Computed values

RPBE predicts that Si diffusion along the Σ19 (331)[1-10] symmetric tilt grain boundary in fcc Al (remark: the same calculation in r2SCAN missed its lab check) has a segregation energy from its most stable site in bulk Al (negative if bound) of -0.25 eV.